Computed values

PBE0@PBE gives hexagonal RbMgF3 (space group P63/mmc) (+1.2% biaxial strain in the (0001) plane) a calculated band gap of 9.9 eV.

r2SCAN predicts that MoWN2 (space group #187) (+1.6% biaxial strain in the (10-10) plane) has a calculated band gap of 0.0 eV.